crystal, symmetry, case, method, remark, dipolar hyperfine constant T for ⁴⁷Ti (A∥ = a_iso + 2T) [MHz]
4H-SiC, P63mc, "C on Si's site next to Ti on Si's site, 4H polytype, charge -1, spin 1/2, on the quasi-cubic site of Si and the quasi-cubic site of Si, about C1 symmetry, nucleus: Ti with 4 C at 2.05 to 2.10 Å, part of the defect and with the most spin", hybrid DFT (HSE06), "transition-metal guests' couplings missed their lab check; the orbital term is left out, and may be large", -12.1
w-AlN, -, "Hf replacing Al paired with Ti replacing Al, charge -1, spin 3/2, about C1 symmetry, nucleus: Ti with 4 N at 2.07 to 2.18 Å, part of the defect and with the most spin", PBEsol on HSE06 geometries, "transition-metal guests' couplings missed their lab check; the ground state is unsure; the orbital term is left out, and may be large", -3.72